According to r²SCAN+U, AlCuSiO4 [R3] has a density of 3.61 g/cm³ and an energy above competing phases of 72 meV/atom. According to r²SCAN+rVV10, NdO2H2F (10-1) [P21/m] (remark: 4f levels left out) has an ionization energy of 6.70 eV. According to r²SCAN+U, GaFe7Ba8Si4O28 [P2] has a volume of 15.8 Å³ per atom. According to DFT-HSE06, NbTaHg2O6 [P3] has a formation energy of -2.07 eV per atom. At the DFT-r2SCAN level, Mg4ZnTi15N20 [P4/m] shows a bulk modulus of 271 GPa. According to DD-r²SCANH with spin-orbit coupling, RhAlZnO4 [Imma] has a calculated band gap of 4.01 eV. According to r²SCAN+U, PdCu2O3 [P42/mmc] has a calculated band gap of 0.00 eV. At the DFT-HSE06 level, SnPt2CaO6 [P2/m] (temperature: 300) shows a lattice thermal conductivity along c at 300 K by the Boltzmann equation in HSE06 of 27.92 W/(m K).